Zn3SSeTe (#44) by PBEsol → ΔE_f -0.6 eV/atom
Fe-Co-Mn compound Fe3Co2Mn (#164) by PBEsol → ΔE_f 0.1 eV/atom
WMo3S8 (Pmm2) by rev-vdW-DF2 (remark: doubtful: it includes the strain energy of another functional's geometry) → ΔE_f -1.0 eV/atom
indium aluminum arsenide In6AlAs7 (#8) by MACE-MPA-0 (machine-learned potential) → ΔE_f -0.3 eV/atom
Fe-Co-Ni compound Fe4Co3Ni (#123) by r2SCAN+rVV10 (remark: doubtful: it includes the strain energy of another functional's geometry) → ΔE_f -0.2 eV/atom
strontium bismuth niobium oxide Sr4BiNbO8 (#12) by PBE → ΔE_f -2.5 eV/atom
potassium lithium tantalum oxide KLiTa2O6 (#146) by PBEsol → ΔE_f -2.7 eV/atom
MgCdSSe (#160) by rSCAN (remark: doubtful: it includes the strain energy of another functional's geometry) → ΔE_f -1.1 eV/atom
VSnAs2Cl2 (P2/m) by LDA (remark: doubtful: it includes the strain energy of another functional's geometry) → ΔE_f -0.5 eV/atom
iron cobalt nickel boride Fe2CoNiB2 (#42) by r2SCAN+rVV10 (remark: doubtful: it includes the strain energy of another functional's geometry) → ΔE_f -0.2 eV/atom
MoSeTe (P-6m2) by optB88-vdW → ΔE_f -0.4 eV/atom
ruthenium palladium nickel germanide RuPd2NiGe2 (#115) by MACE-MPA-0 (machine-learned potential) → ΔE_f -0.3 eV/atom
Zn6S3Te2Se (#157) by PET-OMAD-S (machine-learned potential) → ΔE_f -0.6 eV/atom
lithium barium strontium chloride Li2BaSrCl6 (#123) by PBEsol → ΔE_f -2.2 eV/atom
HfMn2Ni20P6 (Fm-3m) by PBE → ΔE_f -0.4 eV/atom
Sr2TiSnO6 (C2/m) by PBE → ΔE_f -2.7 eV/atom
GeSb2Se2Te2 (#119) by LDA → ΔE_f -0.1 eV/atom
Ca2GaSb (Amm2) by PBEsol → ΔE_f -0.7 eV/atom
Li3TaTe4 (Pm-3m) by PBE (remark: doubtful: it includes the strain energy of another functional's geometry) → ΔE_f 0.4 eV/atom
Al4TeSe2S (#156) by r2SCAN (remark: doubtful: it includes the strain energy of another functional's geometry) → ΔE_f -0.7 eV/atom
tin magnesium oxide SnMgO2 (#6) by MACE-MPA-0 (machine-learned potential) → ΔE_f -1.9 eV/atom
InBiNF (#156) by PBE+D3(BJ) → ΔE_f -0.7 eV/atom
Lu-Ni-Zn compound Lu6Ni8Zn15 (#225) by PBE → ΔE_f -0.4 eV/atom
cobalt iron aluminum germanide Co4Fe2AlGe (#129) by PET-OMat-S (machine-learned potential) → ΔE_f -0.3 eV/atom
Ge4STe3 (#6) by optB88-vdW → ΔE_f -0.2 eV/atom
LaLiH2F2 (#160) by SevenNet-l3i5+D3(BJ) (machine-learned potential) → ΔE_f -2.0 eV/atom
tantalum tungsten molybdenum sulfide TaW2MoS8 (#156) by r2SCAN+rVV10 (remark: doubtful: it includes the strain energy of another functional's geometry) → ΔE_f -1.0 eV/atom
indium carbide In4C3 (#166) by AM05 → ΔE_f 1.0 eV/atom
rhenium telluride ReTe2 (#62) by PBE+D3(BJ) → ΔE_f 0.0 eV/atom
titanium tantalum carbide Ti3Ta5C4 (#156) by PBE (remark: doubtful: it includes the strain energy of another functional's geometry) → ΔE_f -0.6 eV/atom
Sr5Mn4CO13 (Pm) by PBE+U → ΔE_f -2.6 eV/atom
CdBeSeTe (#25) by PET-OMat-S (machine-learned potential) → ΔE_f -0.5 eV/atom